DFT results

- CoLuMnSi₂ in I4̄m2, #119, Co_{Lu}⁰ center, 25-atom supercell: DFT (PBE) (remark: doubtful) avg. 1NN radial relaxation around the defect (+ outward, − inward) -0.010 angstrom, largest displacement magnitude among host-lattice atoms 0.075 angstrom
- Si5GeN8 in Pm, neutral Si vacancy (site 3 of 5), 28-atom cell: DFT (r2SCAN) avg. 1NN radial relaxation around the defect (+ outward, − inward) 0.137 angstrom, largest displacement magnitude among host-lattice atoms 0.205 angstrom
- O₉ReW₂ in Cmmm, #65, V_{O}⁰ center (site 3 of 4), 24-atom supercell: DFT (PBEsol) avg. 1NN radial relaxation around the defect (+ outward, − inward) 0.082 angstrom, largest displacement magnitude among host-lattice atoms 0.196 angstrom
- AgCuPtZn in Pmm2, #25, Ag_{Zn}⁰ center, 32-atom supercell: DFT (r2SCAN) avg. 1NN radial relaxation around the defect (+ outward, − inward) 0.032 angstrom, largest displacement magnitude among host-lattice atoms 0.150 angstrom
- TiTaSi4 in P21/m, neutral Ti vacancy, 24-atom cell: DFT (r2SCAN) avg. 1NN radial relaxation around the defect (+ outward, − inward) -0.091 angstrom, largest displacement magnitude among host-lattice atoms 0.140 angstrom
- C₂NbSi in P6₃mc, #186, Si_{C}⁰ center (next to 1 Nb and 3 Si), 32-atom supercell: DFT (LDA) avg. 1NN radial relaxation around the defect (+ outward, − inward) 0.301 angstrom, largest displacement magnitude among host-lattice atoms 0.653 angstrom
- GeHfO₈Sn₂ in Pm, #6, V_{O}⁰ center (site 2 of 8), 24-atom supercell: DFT (PBE) avg. 1NN radial relaxation around the defect (+ outward, − inward) -0.034 angstrom, largest displacement magnitude among host-lattice atoms 0.322 angstrom
- Mo₂S₃Te in P3m1, #156, Mo_{Te}⁰ center, 24-atom supercell: rev-vdW-DF2 avg. 1NN radial relaxation around the defect (+ outward, − inward) -0.057 angstrom, largest displacement magnitude among host-lattice atoms 0.081 angstrom